DFT results

Compound	Symmetry	System	Functional	Remark	Result
α-Al2O3	R-3c, rhombohedral	Ni substitutional on Al (Ni_Al), charge 0, spin 1/2, about C1 symmetry, nucleus: Ni with 6 O at 1.87 to 2.01 Å, part of the defect and with the most spin	DFT-HSE06	not checked against measurements	⁶¹Ni quadrupole coupling constant 57.7 MHz; η 0.33
w-AlN	-	Ni substitutional on Al (Ni_Al), charge +1, spin 1, about C3v symmetry, nucleus: Ni with 4 N at 1.89 to 1.93 Å, part of the defect and with the most spin	r2SCAN on HSE06 geometries	not checked against measurements; may be spin-contaminated	⁶¹Ni quadrupole coupling constant 33.1 MHz
3C-SiC	F-43m	Ni on Si's site, 3C polytype, charge -1, spin 3/2, about Td symmetry, nucleus: Ni with 4 C at 1.98 Å, part of the defect and with the most spin	DFT-HSE06	not checked against measurements	⁶¹Ni quadrupole coupling constant 0.00 MHz